With PBE0-D3(BJ), we obtain for the gas-phase reaction HfCl3(NHEt) → HfHCl3 + HN=CHMe a size of the imaginary frequency along the reaction coordinate at the transition state of 170 1/cm, a d(C-H) of the breaking bond in the transition state of 1.959 Å, a d(Hf-N) of the breaking bond in the transition state of 2.252 Å and an interatomic distance between hafnium and hydrogen in the transition state, for the bond that forms of 1.871 Å.
With PBE0-D3(BJ), we obtain for the gas-phase reaction W(NEt2)5 → WH(NEt2)4 + EtN=CHMe a size of the imaginary frequency along the reaction coordinate at the transition state of 523 1/cm, a d(C-H) of the breaking bond in the transition state of 1.790 Å, a d(W-N) of the breaking bond in the transition state of 2.272 Å and an interatomic distance between tungsten and hydrogen in the transition state, for the bond that forms of 1.881 Å.
With PBE0-D3(BJ), we obtain for the gas-phase reaction AsEt3 + H2O → AsEt2(OH) + C2H6 a size of the imaginary frequency along the reaction coordinate at the transition state of 1428 1/cm, a d(O-H) of the breaking bond in the transition state of 1.319 Å, a d(As-C) of the breaking bond in the transition state of 2.521 Å, an interatomic distance between carbon and hydrogen in the transition state, for the bond that forms of 1.305 Å and an interatomic distance between arsenic and oxygen in the transition state, for the bond that forms of 2.222 Å.
Calculations on the gas-phase reaction SbBr3 + NH3 → SbBr2(NH2) + HBr with ωB97M-V yield a size of the imaginary frequency along the reaction coordinate at the transition state of 239 1/cm, a d(N-H) of the breaking bond in the transition state of 1.548 Å, a d(Sb-Br) of the breaking bond in the transition state of 3.543 Å, an interatomic distance between bromine and hydrogen in the transition state, for the bond that forms of 1.540 Å and an interatomic distance between antimony and nitrogen in the transition state, for the bond that forms of 2.064 Å.
Calculations on the gas-phase reaction Ta(NEt2)5 + HF → TaF(NEt2)4 + HNEt2 with PBE0-D3(BJ) yield a size of the imaginary frequency along the reaction coordinate at the transition state of 86 1/cm, a d(F-H) of the breaking bond in the transition state of 1.049 Å, a d(Ta-N) of the breaking bond in the transition state of 2.199 Å, an interatomic distance between nitrogen and hydrogen in the transition state, for the bond that forms of 1.424 Å and an interatomic distance between tantalum and fluorine in the transition state, for the bond that forms of 3.190 Å.
With PBE0-D3(BJ), we obtain for the gas-phase reaction SiCl3OC(CH3)(CHC(CH3)(O)) → CH3C(O)CHCCH2 + SiCl3OH an imaginary-mode wavenumber at the first-order saddle point, sign dropped of 1193 1/cm, a C–H distance in the transition state, breaking bond of 1.223 Å, a C–O distance in the transition state, breaking bond of 2.242 Å and an O-H separation at the saddle point for the nascent bond of 1.469 Å.
With PBE0-D3(BJ), we obtain for the gas-phase reaction Si(NHEt)(NMe2)3 → SiH(NMe2)3 + HN=CHMe a size of the imaginary frequency along the reaction coordinate at the transition state of 492 1/cm, a d(C-H) of the breaking bond in the transition state of 1.950 Å, a d(Si-N) of the breaking bond in the transition state of 1.915 Å and an interatomic distance between silicon and hydrogen in the transition state, for the bond that forms of 1.658 Å.
With PBE0-D3(BJ), we obtain for the gas-phase reaction Ru(EtCp)Me(CO)2 + NH3 → RuMe(NH2)(CO)2 + EtCpH a size of the imaginary frequency along the reaction coordinate at the transition state of 298 1/cm, a d(N-H) of the breaking bond in the transition state of 1.677 Å, a d(Ru-C) of the breaking bond in the transition state of 3.147 Å, an interatomic distance between carbon and hydrogen in the transition state, for the bond that forms of 1.171 Å and an interatomic distance between ruthenium and nitrogen in the transition state, for the bond that forms of 2.081 Å.
Calculations on the gas-phase reaction WCl5 + H2 → WHCl4 + HCl with PBE0-D3(BJ) (remark: spin-orbit coupling is treated only roughly) yield a size of the imaginary frequency along the reaction coordinate at the transition state of 389 1/cm, a breaking H-H bond length in the transition state of 0.963 Å, a d(W-Cl) of the breaking bond in the transition state of 2.602 Å, an interatomic distance between chlorine and hydrogen in the transition state, for the bond that forms of 1.585 Å and an interatomic distance between tungsten and hydrogen in the transition state, for the bond that forms of 1.833 Å.
With PBE0-D3(BJ), we obtain for the gas-phase reaction As(OEt)3 → AsH(OEt)2 + MeCHO a size of the imaginary frequency along the reaction coordinate at the transition state of 332 1/cm, a d(C-H) of the breaking bond in the transition state of 1.295 Å, a d(As-O) of the breaking bond in the transition state of 2.197 Å and an interatomic distance between arsenic and hydrogen in the transition state, for the bond that forms of 1.804 Å.
With PBE0-D3(BJ), we obtain for the gas-phase reaction La(NEt2)3 → LaH(NEt2)2 + EtN=CHMe a size of the imaginary frequency along the reaction coordinate at the transition state of 149 1/cm, a d(C-H) of the breaking bond in the transition state of 2.507 Å, a d(La-N) of the breaking bond in the transition state of 2.590 Å and an interatomic distance between lanthanum and hydrogen in the transition state, for the bond that forms of 2.207 Å.
With PBE0-D3(BJ), we obtain for the gas-phase reaction AsH2(tBu) + H2O → AsH(tBu)(OH) + H2 a size of the imaginary frequency along the reaction coordinate at the transition state of 1256 1/cm, a d(O-H) of the breaking bond in the transition state of 1.127 Å, a d(As-H) of the breaking bond in the transition state of 1.997 Å, a d‡(H···H), forming bond of 1.122 Å and an interatomic distance between arsenic and oxygen in the transition state, for the bond that forms of 2.063 Å.
With PBE0-D3(BJ), we obtain for the gas-phase reaction Si(CH3)3(N(C(CH3)(NCH3))(CH3)) → CH3NC(CH3)NCH2 + SiH(CH3)3 an imaginary-mode wavenumber at the first-order saddle point, sign dropped of 283 1/cm, a C–H distance in the transition state, breaking bond of 1.261 Å, a Si–N distance in the transition state, breaking bond of 2.539 Å and a Si-H separation at the saddle point for the nascent bond of 1.672 Å.
With PBE0-D3(BJ), we obtain for the gas-phase reaction MoHCl3(PMe3)2 → MoCl2(PMe3)2 + HCl a size of the imaginary frequency along the reaction coordinate at the transition state of 461 1/cm, a d(Mo-H) of the breaking bond in the transition state of 2.689 Å, a d(Mo-Cl) of the breaking bond in the transition state of 2.699 Å and an interatomic distance between chlorine and hydrogen in the transition state, for the bond that forms of 1.293 Å.
Calculations on the gas-phase reaction S(OtBu)2 → S(OH)(OtBu) + Me2C=CH2 with PBE0-D3(BJ) yield a size of the imaginary frequency along the reaction coordinate at the transition state of 1385 1/cm, a d(C-H) of the breaking bond in the transition state of 1.268 Å, a d(O-C) of the breaking bond in the transition state of 2.467 Å and an interatomic distance between oxygen and hydrogen in the transition state, for the bond that forms of 1.390 Å.
With PBE0-D3(BJ), we obtain for the gas-phase reaction GaMe2(O2CH) → GaHMe2 + CO2 a size of the imaginary frequency along the reaction coordinate at the transition state of 514 1/cm, a d(C-H) of the breaking bond in the transition state of 1.632 Å, a d(Ga-O) of the breaking bond in the transition state of 2.184 Å and an interatomic distance between gallium and hydrogen in the transition state, for the bond that forms of 1.677 Å.
Calculations on the gas-phase reaction TiI4 + H2S → TiI3(SH) + HI with PBE0-D3(BJ) yield a size of the imaginary frequency along the reaction coordinate at the transition state of 262 1/cm, a d(S-H) of the breaking bond in the transition state of 1.746 Å, a d(Ti-I) of the breaking bond in the transition state of 3.271 Å, an interatomic distance between iodine and hydrogen in the transition state, for the bond that forms of 1.803 Å and an interatomic distance between titanium and sulfur in the transition state, for the bond that forms of 2.404 Å.
Calculations on the gas-phase reaction Ir(EtCp)(chd) + NH3 → Ir(NH2)(chd) + EtCpH (chd: 1,3-cyclohexadiene) with PBE0-D3(BJ) yield a size of the imaginary frequency along the reaction coordinate at the transition state of 1230 1/cm, a d(N-H) of the breaking bond in the transition state of 1.371 Å, a d(Ir-C) of the breaking bond in the transition state of 3.060 Å, an interatomic distance between carbon and hydrogen in the transition state, for the bond that forms of 1.328 Å and an interatomic distance between iridium and nitrogen in the transition state, for the bond that forms of 2.042 Å.
With PBE0-D3(BJ), we obtain for the gas-phase reaction SeH(NH2) → Se + NH3 a size of the imaginary frequency along the reaction coordinate at the transition state of 1578 1/cm, a d(Se-H) of the breaking bond in the transition state of 1.577 Å, a d(Se-N) of the breaking bond in the transition state of 2.003 Å and an interatomic distance between nitrogen and hydrogen in the transition state, for the bond that forms of 1.383 Å.
Calculations on the gas-phase reaction SbH2(NEtMe) → SbH3 + MeN=CHMe with PBE0-D3(BJ) yield a size of the imaginary frequency along the reaction coordinate at the transition state of 815 1/cm, a d(C-H) of the breaking bond in the transition state of 2.034 Å, a d(Sb-N) of the breaking bond in the transition state of 2.176 Å and an interatomic distance between antimony and hydrogen in the transition state, for the bond that forms of 2.108 Å.
Calculations on the gas-phase reaction Al(CH3CH(CH2)CH3)2(Me-amd) → Al(CH3NC(CH2)NCH3)(CH3CH(CH2)CH3) + CH3CH(CH3)CH3 (Me-amd: N,N'-dimethylacetamidinate) with PBE0-D3(BJ) yield an imaginary-mode wavenumber at the first-order saddle point, sign dropped of 1350 1/cm, a C–H distance in the transition state, breaking bond of 1.532 Å, an Al–C distance in the transition state, breaking bond of 2.245 Å and a C-H separation at the saddle point for the nascent bond of 1.409 Å.
Calculations on the gas-phase reaction Ta(NtBu)(NEtMe)3 + SiH4 → Ta(NtBu)H(NEtMe)2 + SiH3(NEtMe) with PBE0-D3(BJ) yield a size of the imaginary frequency along the reaction coordinate at the transition state of 199 1/cm, a d(Si-H) of the breaking bond in the transition state of 1.639 Å, a d(Ta-N) of the breaking bond in the transition state of 2.230 Å, an interatomic distance between tantalum and hydrogen in the transition state, for the bond that forms of 2.012 Å and an interatomic distance between nitrogen and silicon in the transition state, for the bond that forms of 1.967 Å.
With PBE0-D3(BJ), we obtain for the gas-phase reaction ZnH(OEt) → ZnH2 + MeCHO a size of the imaginary frequency along the reaction coordinate at the transition state of 563 1/cm, a d(C-H) of the breaking bond in the transition state of 1.725 Å, a d(Zn-O) of the breaking bond in the transition state of 2.048 Å and an interatomic distance between zinc and hydrogen in the transition state, for the bond that forms of 1.635 Å.
With PBE0-D3(BJ), we obtain for the gas-phase reaction Ba(Me-amd)2 + H2O → Ba(OH)(Me-amd) + HMe-amd (Me-amd: N,N'-dimethylacetamidinato) a size of the imaginary frequency along the reaction coordinate at the transition state of 587 1/cm, a d(O-H) of the breaking bond in the transition state of 1.175 Å, a d(Ba-N) of the breaking bond in the transition state of 3.096 Å, an interatomic distance between nitrogen and hydrogen in the transition state, for the bond that forms of 1.316 Å and an interatomic distance between barium and oxygen in the transition state, for the bond that forms of 2.548 Å.
With PBE0-D3(BJ), we obtain for the gas-phase reaction AlH2(OtBu) → AlH2(OH) + Me2C=CH2 a size of the imaginary frequency along the reaction coordinate at the transition state of 1616 1/cm, a d(C-H) of the breaking bond in the transition state of 1.283 Å, a d(O-C) of the breaking bond in the transition state of 2.088 Å and an interatomic distance between oxygen and hydrogen in the transition state, for the bond that forms of 1.365 Å.
With PBE0-D3(BJ), we obtain for the gas-phase reaction AlEt2Cl + HF → AlEt2F + HCl a size of the imaginary frequency along the reaction coordinate at the transition state of 438 1/cm, a d(F-H) of the breaking bond in the transition state of 1.274 Å, a d(Al-Cl) of the breaking bond in the transition state of 2.439 Å, an interatomic distance between chlorine and hydrogen in the transition state, for the bond that forms of 1.461 Å and an interatomic distance between aluminum and fluorine in the transition state, for the bond that forms of 1.804 Å.
With PBE0-D3(BJ), we obtain for the gas-phase reaction Ti(NEt2)4 → TiH(NEt2)3 + EtN=CHMe a size of the imaginary frequency along the reaction coordinate at the transition state of 232 1/cm, a d(C-H) of the breaking bond in the transition state of 2.134 Å, a d(Ti-N) of the breaking bond in the transition state of 2.413 Å and an interatomic distance between titanium and hydrogen in the transition state, for the bond that forms of 1.811 Å.
Calculations on the gas-phase reaction AlH2(tBu) → AlH3 + Me2C=CH2 with PBE0-D3(BJ) yield a size of the imaginary frequency along the reaction coordinate at the transition state of 815 1/cm, a d(C-H) of the breaking bond in the transition state of 1.676 Å, a d(Al-C) of the breaking bond in the transition state of 2.140 Å and an interatomic distance between aluminum and hydrogen in the transition state, for the bond that forms of 1.669 Å.
Calculations on the gas-phase reaction SeH(vinyl) → Se + C2H4 with PBE0-D3(BJ) yield a size of the imaginary frequency along the reaction coordinate at the transition state of 833 1/cm, a d(Se-H) of the breaking bond in the transition state of 1.932 Å, a d(Se-C) of the breaking bond in the transition state of 1.956 Å and an interatomic distance between carbon and hydrogen in the transition state, for the bond that forms of 1.161 Å.
Calculations on the gas-phase reaction MoHCl3 → MoCl2 + HCl with PBE0-D3(BJ) yield a size of the imaginary frequency along the reaction coordinate at the transition state of 486 1/cm, a d(Mo-H) of the breaking bond in the transition state of 2.433 Å, a d(Mo-Cl) of the breaking bond in the transition state of 2.600 Å and an interatomic distance between chlorine and hydrogen in the transition state, for the bond that forms of 1.312 Å.
With ωB97M-V, we obtain for the gas-phase reaction SiH3(GeH3) → SiH2 + GeH4 a size of the imaginary frequency along the reaction coordinate at the transition state of 400 1/cm, a d(Si-H) of the breaking bond in the transition state of 1.659 Å, a d(Si-Ge) of the breaking bond in the transition state of 2.496 Å and an interatomic distance between germanium and hydrogen in the transition state, for the bond that forms of 1.784 Å.
Calculations on the gas-phase reaction RhHBr2 → RhBr + HBr with PBE0-D3(BJ) (remark: a ground state's spin is unsure) yield a size of the imaginary frequency along the reaction coordinate at the transition state of 99 1/cm, a d(Rh-H) of the breaking bond in the transition state of 1.988 Å, a d(Rh-Br) of the breaking bond in the transition state of 2.618 Å and an interatomic distance between bromine and hydrogen in the transition state, for the bond that forms of 1.521 Å.